Crystal & Symmetry & Case & Functional & Result \\
\hline
TlInN₂ & P3m1 & -1% biaxial strain parallel to (10-10) & DFT (PBEsol) & cell length c 11.55 angstrom; ρ 8.931 g/cm³; mean nearest-neighbour distance 2.174 angstrom; distance from nitrogen to the closest atom in its first coordination shell 2.148 angstrom; maximum distance from N to its first-shell neighbors 2.246 angstrom; lattice strain Δd/d0 of the (10-10) planes 0.987 % \\
Co₃In₂Te₂ & R-3m & spin-unpolarized & DFT (PBEsol) & unit-cell edge length a 5.413 angstrom; cell length c 14.96 angstrom; ρ 8.685 g/cm³; mean nearest-neighbour distance 2.523 angstrom \\
GeSiO4 & Cmmm & at 4 GPa & SevenNet-l3i5 (machine-learned potential) & cell volume per atom 8.6 A^3/atom \\
Ag9CuIn2Sn4 & Cm & - & DFT (PBEsol) & formation energy per atom 0.01 eV per atom \\